DFT results

HSE06+SOC predicts that holes in BaP8 (P-1) has a Seebeck coefficient at 300 K (doping 1e+18 per cm³) of 546 μV/K, a Seebeck coefficient at 300 K (doping 1e+19 per cm³) of 349 μV/K, a Seebeck coefficient at 300 K (doping 1e+20 per cm³) of 167 μV/K and a Seebeck coefficient at 300 K (doping 1e+21 per cm³) of 33 μV/K.
r2SCAN+SOC gives hole transport in D023 HfAl3 (I4/mmm, #139) (remark: The undoped crystal's own electrons and holes change the coefficient by 10 μV/K or more up to 10²¹ per cm³ at 300 K, up to 10²¹ at 600 K and up to 10²¹ at 900 K, and the second set's often at heavier doping and lower temperature too. Those values, of which some even have their sign reversed, hang on the overlap, and on giving electrons and holes the same relaxation time) a Seebeck coefficient at 300 K (doping 1e+18 per cm³) of 1 μV/K, a Seebeck coefficient at 300 K (doping 1e+19 per cm³) of 1 μV/K, a Seebeck coefficient at 300 K (doping 1e+20 per cm³) of 1 μV/K and a Seebeck coefficient at 300 K (doping 1e+21 per cm³) of -1 μV/K.